Calculated properties

According to PBEsol on r2SCAN+rVV10 geometries, a (100) TiO₂/GeO₂ SL (anatase) (2 and 1 cation planes in turn, stress-free, space group Imma, the ideal anatase cell's axes) (remark: this method missed its lab check) has an optical permittivity along a of 5.80, an optical permittivity along b of 5.79 and an optical permittivity along c of 5.54.

According to DFT-PBEsol, (La, Na) co-doped BaZrO₃ perovskite (1 La and 1 Na on Ba sites per 8 f.u.) (lowest arrangement found, stress-free, space group P-4m2, pseudocubic axes a ≤ b ≤ c) (remark: the same calculation in PBEsol on the r2SCAN+rVV10 structure missed its lab check) has an optical permittivity along a of 4.92, an optical permittivity along b of 4.92 and an optical permittivity along c of 4.92.

According to DFT-PBEsol, KTaO₃ crystallized in a perovskite lattice ((111) film at -2% biaxial strain, space group R-3m, pseudocubic axes a ≤ b ≤ c) (remark: the same calculation in PBEsol on the r2SCAN+rVV10 structure missed its lab check) has an optical permittivity along a of 5.43, an optical permittivity along b of 5.43 and an optical permittivity along c of 5.43.

At the DFT-PBEsol level, BaZrO₃ in the perovskite structure with 1 Na and 1 F substituting for Ba and O, respectively, per 8 f.u. (lowest arrangement found, stress-free, space group Amm2, pseudocubic axes a ≤ b ≤ c) (remark: the same calculation in PBEsol on the r2SCAN+rVV10 structure missed its lab check; its symmetry isn't settled) shows an optical permittivity along a of 4.82, an optical permittivity along b of 4.82 and an optical permittivity along c of 4.68.

At the PBEsol on r2SCAN+rVV10 geometries level, (Sc, Ta) co-doped BaZrO₃ perovskite (1 Sc and 1 Ta on Zr sites per 8 f.u.) (lowest arrangement found, stress-free, space group P4/mmm, pseudocubic axes a ≤ b ≤ c) (remark: this method missed its lab check; its symmetry isn't settled) shows an optical permittivity along a of 4.96, an optical permittivity along b of 4.96 and an optical permittivity along c of 4.95.

At the PBEsol on r2SCAN+rVV10 geometries level, a perovskite SrZrO₃ supercell of 8 formula units with 1 Zr replaced by Y and 1 H added interstitially (lowest arrangement found, stress-free, space group P1, pseudocubic axes a ≤ b ≤ c) (remark: this method missed its lab check) shows an optical permittivity along a of 4.55, an optical permittivity along b of 4.47 and an optical permittivity along c of 4.57.

According to DFT-PBEsol, perovskite SrHfO₃:Ge (1 Ge_Hf per 8 f.u.) (stress-free, space group P-1, pseudocubic axes a ≤ b ≤ c) (remark: the same calculation in PBEsol on the r2SCAN+rVV10 structure missed its lab check; functionals give different space groups) has an optical permittivity along a of 4.44, an optical permittivity along b of 4.45 and an optical permittivity along c of 4.46.

According to PBEsol on r2SCAN+rVV10 geometries, rock-salt MgO with 1 Zn for Mg in 16 formula units (stress-free, space group Im-3m, pseudocubic axes a ≤ b ≤ c) (remark: this method missed its lab check) has an optical permittivity along a of 3.26, an optical permittivity along b of 3.26 and an optical permittivity along c of 3.26.